{"formula": "cubic CoAsTe", "sg": "P2_13, #198", "xc": "r2SCAN", "E_form [eV/atom]": -0.20}
{"formula": "tetragonal FeCuO", "sg": "P4/nmm, #129", "case": "nanosheet, number of layers: 1", "xc": "optB86b-vdW", "remark": "not the ground state; doubtful: it includes the strain energy of another functional's geometry", "E_form [eV/atom]": -0.47}